First-principles data

Formula; System; Theory; Remark; Result
Si0.5Ge0.5(100)-(2×1), with one H on each dimer atom; etch step (*Ge)2(*SiH)GeH + HCl(g) → (*Ge)2(*SiH)GeCl + H2(g) (HCl replacing H), 1.22 nm² cell; r²SCAN+rVV10; "not checked against measurements; one random arrangement of the alloy"; "adsorption energy of the reactant in the initial state, negative when bound -0.20 eV; overall reaction energy, separated reactants to separated products -0.70 eV; E(adsorbed products) − E(separated reactants) -0.74 eV; desorption energy of the volatile product 0.04 eV"
Si(110) with a single fluorine atom chemisorbed on each first-layer silicon atom; etch step (*Si)(*SiF)2SiF + HF(g) → (*SiF)2SiF2 + *SiH (HF breaking the Si-Si back bond), simulation cell of 1.25 nm²; RPBE//r²SCAN+rVV10; not checked against measurements; "energy of adsorption before reaction (negative = favourable) 0.07 eV; E(product) − E(separated reactants) -0.40 eV"